Simulation summary

Q: What does r2SCAN give for SbP3O9 in Cc?
A: The largest thin-film piezoelectric coefficient e31,f is 0.59 C m⁻² and the (e31,f²/ε)_max is 3.5 GPa.

Task: estimate the r2SCAN result for CsCdPO4 in P21.
Answer: largest thin-film piezoelectric coefficient e31,f 0.28 C m⁻² and (e31,f²/ε)_max 1.2 GPa

Task: estimate the r2SCAN+rVV10 and r2SCAN result for Ba2ScAlS5 in Cmc2_1, no. 36.
Answer: largest thin-film piezoelectric coefficient e31,f 0.37 C m⁻² and (e31,f²/ε)_max 1.3 GPa

Q: What does r2SCAN give for P2Se2O9 in Cc, no. 9?
A: The largest thin-film piezoelectric coefficient e31,f is 1.59 C m⁻² and the (e31,f²/ε)_max is 11.2 GPa.

Task: estimate the r2SCAN result for KSbB2O6 in Cc.
Answer: largest thin-film piezoelectric coefficient e31,f 0.39 C m⁻² and (e31,f²/ε)_max 2.4 GPa

Q: What does r2SCAN give for chalcopyrite AgGaSe2?
A: The largest thin-film piezoelectric coefficient e31,f is 0.29 C m⁻² and the (e31,f²/ε)_max is 0.9 GPa.

Task: estimate the r2SCAN result for HfW2O8 in P213.
Answer: largest thin-film piezoelectric coefficient e31,f 0.24 C m⁻² and (e31,f²/ε)_max 0.6 GPa

Task: estimate the PBEsol+U result for Ba2V3O9 in P2_1, no. 4.
Answer: largest thin-film piezoelectric coefficient e31,f 0.57 C m⁻² and (e31,f²/ε)_max 2.0 GPa